First-principles data

Q: What does r2SCAN meta-GGA give for Mg2Au2Sn (space group P4/mbm)?
A: The resistivity times mean free path along worst axis is 13.1 ×10⁻¹⁶ Ω m².